Simulation summary

[HSE06 hybrid DFT] Ta₄Ti₃ (P6/mmm, hexagonal): volume = 17.8 Å3/atom
[DFT (PBEsol)] TaWMo2P4 (Amm2): volume = 14.5 Å3/atom